formula & symmetry & case & functional & remark & result \\
\hline
stannite-type Cu$_{2}$HgGeS$_{4}$ & - & +1% biaxial strain parallel to (110) & r2SCAN+SOC & - & E(ε) − E(0) 1.664 meV/atom; mean in-plane stress σ$_{∥}$ (positive = tensile) 1.337 GPa \\
CaGe$_{3}$S$_{4}$ & Pm & +2.4% (010) biaxial strain, out-of-plane dimension fixed & LDA & doubtful: the cells may differ in a second way, such as a distortion that only some of them made, so their differences needn't come from the stated change & E(ε) − E(0) 1.887 meV/atom \\
KSr$_{2}$O$_{6}$I & R-3 & -1.5% biaxial strain parallel to (11-20) & PBEsol & - & E(ε) − E(0) 2.283 meV/atom; mean in-plane stress σ$_{∥}$ (positive = tensile) -1.614 GPa \\
3C-SiC & - & +1.5% biaxial strain parallel to (111) & PET-OMat-S (machine-learned potential) & - & E(ε) − E(0) 7.856 meV/atom; mean in-plane stress σ$_{∥}$ (positive = tensile) 7.796 GPa \\
orthorhombic AgCNS & Pnnm & -2% biaxial strain in the (001) plane & LDA & - & E(ε) − E(0) 1.874 meV/atom; mean in-plane stress σ$_{∥}$ (positive = tensile) -0.811 GPa \\
Sc$_{2}$AlGaN$_{4}$ & C2/m & -1.2% biaxial strain parallel to (001) & PET-OMAD-S (machine-learned potential) & - & E(ε) − E(0) 3.615 meV/atom; mean in-plane stress σ$_{∥}$ (positive = tensile) -4.875 GPa \\
MgGeN$_{2}$ & R3m & +0.5% [0001] uniaxial strain & TPSS & - & E(ε) − E(0) -0.154 meV/atom; applied uniaxial stress (σ > 0 for tension) 1.428 GPa \\
Sn$_{2}$PbGeSe$_{2}$Te$_{2}$ & Pm & +1.6% (001) biaxial strain, out-of-plane dimension fixed & LDA & - & E(ε) − E(0) 3.889 meV/atom; mean in-plane stress σ$_{∥}$ (positive = tensile) 1.395 GPa \\
LiI & P-3m1 & -0.5% [1-100] uniaxial strain & vdW-DF2 & - & E(ε) − E(0) 0.043 meV/atom; applied uniaxial stress (σ > 0 for tension) -0.070 GPa \\
zinc-blende ZnS & - & +1% [001] uniaxial strain & Stillinger-Weber (force field) & - & E(ε) − E(0) 0.323 meV/atom; applied uniaxial stress (σ > 0 for tension) 0.524 GPa \\
SrZn$_{2}$F$_{6}$ & C2/m & +1.2% biaxial strain parallel to (001) & PBEsol & - & E(ε) − E(0) 1.114 meV/atom; mean in-plane stress σ$_{∥}$ (positive = tensile) 1.000 GPa \\
KSrCO$_{3}$F & P-6m2 & -3% biaxial strain parallel to (0001) & SevenNet-0 (machine-learned potential) & - & E(ε) − E(0) 10.63 meV/atom; mean in-plane stress σ$_{∥}$ (positive = tensile) -3.680 GPa \\
Ba$_{2}$HfS$_{4}$ & I4/mmm & -2.25% (001) biaxial strain, out-of-plane dimension fixed & SevenNet-0+D3(BJ) (machine-learned potential) & - & E(ε) − E(0) 13.40 meV/atom; mean in-plane stress σ$_{∥}$ (positive = tensile) -3.759 GPa \\
InAl2NP2 & I-4m2 & +2.25% shear strain between [100] and [001] & PBEsol & - & E(ε) − E(0) 1.422 meV/atom; shear stress 1.144 GPa \\
InGa$_{2}$P$_{2}$As & I-4m2 & +3.6% (001) biaxial strain, out-of-plane dimension fixed & optB88-vdW & - & E(ε) − E(0) 25.25 meV/atom; mean in-plane stress σ$_{∥}$ (positive = tensile) 4.377 GPa \\
BN & Fmm2 & [100]–[010] shear strain: +1.5% & vdW-DF3-opt2 & - & E(ε) − E(0) 0.075 meV/atom; shear stress 0.179 GPa \\
GaAl$_{2}$B$_{2}$N$_{5}$ & Cm & [001]–[010] shear strain: +3.6% & PBEsol & - & E(ε) − E(0) 6.277 meV/atom; shear stress 6.436 GPa \\
LaTaO$_{4}$ & I4$_{1}$/a & +3.6% (001) biaxial strain, out-of-plane dimension fixed & r²SCAN & - & E(ε) − E(0) 32.40 meV/atom; mean in-plane stress σ$_{∥}$ (positive = tensile) 9.157 GPa \\
Ge$_{2}$As$_{2}$Te$_{5}$ & P-3m1 & -0.8% biaxial strain parallel to (10-10) & r2SCAN+rVV10 & - & E(ε) − E(0) 0.890 meV/atom; mean in-plane stress σ$_{∥}$ (positive = tensile) -0.656 GPa \\
Nb4C2SeSTe2 & Cm & +1% biaxial strain in the (100) plane & HSE06+D3(BJ) & - & E(ε) − E(0) 3.246 meV/atom; mean in-plane stress σ$_{∥}$ (positive = tensile) 3.093 GPa \\
Cs$_{2}$Al$_{2}$P$_{2}$S & C2/m & +1% biaxial strain parallel to (001) & PBEsol & - & E(ε) − E(0) 1.303 meV/atom; mean in-plane stress σ$_{∥}$ (positive = tensile) 0.756 GPa \\
PdIn & Pm-3m & +0.8% uniaxial strain along [110] & SevenNet-l3i5 (machine-learned potential) & - & E(ε) − E(0) -0.010 meV/atom; applied uniaxial stress (σ > 0 for tension) -0.045 GPa \\
wurtzite CdO & P63mc & +4.5% biaxial strain in the (10-10) plane, other dimensions held & r²SCAN & - & E(ε) − E(0) 40.45 meV/atom; mean in-plane stress σ$_{∥}$ (positive = tensile) 8.166 GPa \\
BAl$_{2}$N$_{3}$ & Cc & -1% biaxial strain parallel to (100) & PET-MAD-S 1.6 (machine-learned potential) & - & E(ε) − E(0) 3.277 meV/atom; mean in-plane stress σ$_{∥}$ (positive = tensile) -6.154 GPa \\